Within r2SCAN, CsCl-type ZrRu is found to have a wavelength (dip in reflectance) of 470 nm and a reflectance (dip in reflectance) of 48 %.

CaAl₂SiO₆ [Cc, No. 9] was studied in r2SCAN shifted to the HSE06 gap, where its onset of direct absorption at 1 per μm equals 6.86 eV, its computed onset above band gap equals 0.22 eV, its onset of direct absorption at 10 per μm equals 7.77 eV, its direct absorption at 589 nm equals 0.00 per μm and its efficiency of an ideal solar cell 0.5 μm thick by direct absorption equals 0.0 %.

Within r2SCAN+U shifted to the HSE06 gap, CsFe(HPO₄)F₂ [C222₁, No. 20] is found to have an onset of direct absorption at 1 per μm of 4.34 eV, a computed onset above band gap of 0.00 eV, an onset of direct absorption at 10 per μm of 4.37 eV, a direct absorption at 589 nm of 0.00 per μm and an efficiency of an ideal solar cell 0.5 μm thick by direct absorption of 0.0 %.

Within r2SCAN+rVV10, C₄H₃ClO₄ [P2₁/c, No. 14] is found to have a formation energy of -0.71 eV per atom.

LiCd₂MoF₈ [Cmmm, No. 65] was studied in r2SCAN+U, where its field gradient Vzz (Mo) equals -2.78 ×10²¹ V/m², its field gradient's asymmetry (Mo) equals 0.58, its quadrupole coupling size (Mo) equals 1.48 MHz and its highest NQR line (Mo) equals 0.419 MHz.

Within r2SCAN+U, CsCoHP₃O₁₀ [C2, No. 5] is found to have an electrons per atom (filled shells, Cs 5p) of 6.0, a band centre from the valence band top (filled shells, Cs 5p) of -5.52 eV, an electrons per atom (filled shells, Co 3d) of 6.7, a band centre from the valence band top (filled shells, Co 3d) of -4.77 eV, an electrons per atom (filled shells, H 1s) of 0.4 and a band centre from the valence band top (filled shells, H 1s) of -7.37 eV.

Within r2SCAN, ZnGa₂Se₂S₂ [C2, No. 5] is found to have a bulk over shear modulus of 1.62, a longitudinal sound speed of 4.42 km/s, a transverse sound speed of 2.57 km/s, a mean sound speed of 2.85 km/s, a Debye temperature of 300 K and a minimum lattice thermal conductivity of 0.67 W/(m K).

Within r2SCAN+rVV10, HfSnSe₃ [P2₁/m, No. 11] is found to have a hole mass (at 17° from a) of 0.23 m_e, a hole mass (at 17° from the normal to the ab plane) of 0.77 m_e and a hole mass (along b) of 0.96 m_e.

Within r2SCAN+U, A-site-ordered perovskite YCu₃Mn₄O₁₂ [Im3̄, No. 204] is found to have an interband ε2 (0.5 eV) of 4.8, an interband ε2 (0.75 eV) of 1.9, an interband ε2 (1 eV) of 2.0, an interband ε2 (1.25 eV) of 2.7, an interband ε2 (1.5 eV) of 3.0 and an interband ε2 (2 eV) of 4.3.

Within r2SCAN, Tb₃CuGeSe₇ [P6₃, No. 173] is found to have an electrons per atom (filled shells, Tb 5d) of 1.8, an electrons per atom (filled shells, Cu 3d) of 9.7, a band centre from the valence band top (filled shells, Cu 3d) of -1.79 eV, an electrons per atom (filled shells, Ge 4s) of 1.3, a band centre from the valence band top (filled shells, Ge 4s) of -9.74 eV and an electrons per atom (filled shells, Ge 4p) of 2.2.

Within r2SCAN+rVV10, Cu2NiTe3 [P21/m] is found to have an interband ε2 (3 eV) of 4.1 and an interband ε2 (5 eV) of 7.9.

Within r2SCAN+SOC, Ba3Lu2O5Te [P4/mmm] is found to have a r2SCAN gap with the coupling of 2.27 eV.